[rev-vdW-DF2] Hf2TiSe6 in C2/m: enthalpy of formation = -1.3 eV per atom
[GGA-PBEsol] K2Rb2S4Se in Cmm2 (remark: doubtful: it includes the strain energy of another functional's geometry): enthalpy of formation = -0.7 eV per atom